methylated amorphous SiO2 with 2.8 × 10¹⁴ Si-CH3/cm² and 1.4 × 10¹⁴ OH/cm² (SiOCH model), SiH2I2 adsorbed on a full inhibitor layer of (dimethylamino)trimethylsilane (bound by SiMe3(NMe2) + H* → SiC3H9* + C2H7N; 0.7 per nm²), 1.45 nm² supercell, gas pressure 10 Pa by transition-state theory on HSE06-D3(BJ)//r2SCAN+rVV10 (remark: not checked against measurements; one patch of a glass that a learned potential made; the slab may have a lower form; with estimated vibrations) -> log10 of the equilibrium fractional coverage by the intact molecule, ignoring reactions (400 °C) -8.0